optB88-vdW gives FePd2Co3Ni3 (P31m) (remark: doubtful: it includes the strain energy of another functional's geometry) an enthalpy of mixing ΔH_mix from the P3m1 end members FeCoNi and PdCoNi of -18.41 meV per atom.